{"compound": "Ba4AlSi3", "space_group": "Pmm2", "method": "r2SCAN", "mass density [g/cc]": 4.13, "E_compound − E_competing phases [meV/atom]": 26, "atomisation energy per atom [eV/atom]": 3.68, "density of states at the Fermi level [per eV per atom]": 0.31}
{"compound": "L12 Ir3Ti", "method": "r2SCAN", "calculated band gap [eV]": 0.0}